Simulation summary

Task: estimate the PBE0-D3(BJ) result for the gas-phase reaction W(NtBu)2H2 → W(NtBu)2H + H.
Answer: W-H distance to the leaving ligand in the reactant 1.733 Å, total Wiberg-Mayer bond order to the leaving ligand 0.78, relaxed force constant of the bond that breaks 213 N/m, Bader charge on the leaving ligand in the reactant -0.43 e and electronic dissociation energy to unrelaxed fragments 348 kJ/mol

Task: estimate the PBE0-D3(BJ)//ωB97X-D3(BJ) result for the gas-phase dissociative ionization e⁻ + IrMeCl → IrMe⁺ + Cl + 2 e⁻ (remark: not checked against measurements; a ground state's spin is unsure).
Answer: thermochemical threshold energy at 0 K 11.62 eV